KRbSn2SO2 (space group C2/m) was studied in PBEsol, where its formation energy equals -1.22 eV per atom.

Within r²SCAN, SiTa (space group No. 198) is found to have a formation energy of -0.45 eV per atom.